Calculated properties

crystal	system	functional	result
product complex of the gas-phase ligand exchange Ti(N(CH3)2)4 + AlCl3 → Ti(N(CH3)2)3Cl + Al(N(CH3)2)Cl2	singlet	ωB97X-D3(BJ)	length of the Ti–N bond that is cleaved in the reaction 2.38 Å; MBO of the Ti–N bond that breaks in the reaction 0.32; length of the Al–Cl bond that is cleaved in the reaction 3.93 Å; MBO of the Al–Cl bond that breaks in the reaction 0.00; Ti-Cl internuclear distance for the bond formed in going from reactants to products 2.27 Å; MBO of the Ti–Cl bond that forms in the reaction 1.13
wurtzite GaN doped with 16.7% Lu on the cation sites	(0001) film at 0% biaxial strain, one quasi-random Ga40Lu8N48 cell, lowest unconstrained path found for polarization reversal in 48 formula units	HSE06 on r2SCAN+rVV10 geometries	computed band gap (at the transition state) 3.02 eV